Computed values

Calculations on Ta(NMe2)5 adsorbed on α-cristobalite SiO2(101) with 4.9 single silanols per nm² (coverage 0.61 per nm², intact) with r2SCAN+rVV10 (remark: at best metastable, as a reacted form is lower in r2SCAN+rVV10) yield an E_def(surface) of 0.13 eV, a molecular deformation energy on adsorption of 0.16 eV, an interaction energy of the strained adsorbate and surface in the distortion/interaction analysis of -1.21 eV and an Ec^nl contribution to E_ads of -0.54 eV.
With scalar-relativistic r2SCAN, we obtain for an isolated pair of neutral Sc and Br atoms (lowest electronic state found, positive if the Br end is positive) a permanent dipole moment (PDM) at R = 0.25 Å of 2.80 D, a permanent dipole moment (PDM) at R = 0.3 Å of 1.76 D, a permanent dipole moment (PDM) at R = 0.35 Å of 0.97 D, a permanent dipole moment (PDM) at R = 0.4 Å of 0.12 D, a permanent dipole moment (PDM) at R = 0.45 Å of -3.11 D and a permanent dipole moment (PDM) at R = 0.5 Å of -3.15 D.
With r2SCAN+rVV10//rev-vdW-DF2, we obtain for the reaction Si(CH3)2(N(CH3)2)* → Si(CH3)(N(CH3)2)* + CH3* on Mo(110) (remark: not checked against measurements) a reaction energy with each species adsorbed separately of -0.43 eV.
With PBEsol + Boltzmann transport with a constant relaxation time, we obtain for SrAu2Ga2 (P4/nmm) (r2SCAN structure) (remark: the same calculation in r2SCAN missed its lab check on Hall coefficients for a constant mean free path; the mean Hall coefficient's sign depends on the scattering that is assumed; so anisotropic that a polycrystal's value can lie far from the mean) an ordinary Hall coefficient for B ∥ a and ωcτ ≪ 1 at 295 K (RH < 0 for electrons) of -0.351 ×10⁻¹⁰ m³/C, an ordinary weak-field Hall coefficient at 295 K with the field along the c axis (negative for electron-like carriers) of -1.12 ×10⁻¹⁰ m³/C and an orientation-averaged normal Hall coefficient at 295 K (low field, negative for n-type conduction) of -0.609 ×10⁻¹⁰ m³/C.
Calculations on a bilayer of α-In2Se3 (fourfold side down) on α-In2Se3 (fourfold side up) sliding from AcBbA BcCaB to AcBbA CaAbC stacking (sites lettered from the bottom, anions in capitals) with optB86b-vdW (remark: the same calculation in r2SCAN+rVV10 missed its lab check; a layer's own planes slip at some shifts, so it may keep its form only by symmetry; sensitive to the choice of valence shells) yield a shear DW width (FK model) of 3.42 nm.
Calculations on *RuOF2 → *RuOF + *F over Ru(0001) with harmonic transition-state theory on RPBE//rev-vdW-DF2 yield a lg(k_fwd/s⁻¹) at 200 °C of 11.8, a lg(k_fwd/s⁻¹) at 300 °C of 12.0, a lg(k_fwd/s⁻¹) at 400 °C of 12.2, a log10 kb (s⁻¹ per site, unit coverages) at 300 °C of 8.9 and a base-10 logarithm of the reactive sticking coefficient at 300 °C of 0.0.
With DD-PBE0 on HSE06 geometries, we obtain for a Fe interstitial (Fe_{i}) in alpha-alumina (charge +3, spin 1/2, about Ci symmetry, nucleus: Al with 6 O at 1.80 to 1.97 Å and 1 Fe at 2.27 Å, 2.27 Å from the atom with the most spin, mean of 2 alike) a ²⁷Al CQ of -1.47 MHz and a Voronoi spin population of the atom of -0.001 electrons.
Calculations on the product complex of the gas-phase ligand exchange SiH(N(CH3)2)3 + Al(CH3)3 → Si(CH3)(N(CH3)2)3 + AlH(CH3)2 (singlet) with ωB97M-V//ωB97X-D3(BJ) (remark: not checked against measurements) yield an enthalpy change from the free reactants at 298 K of -99.2 kJ/mol.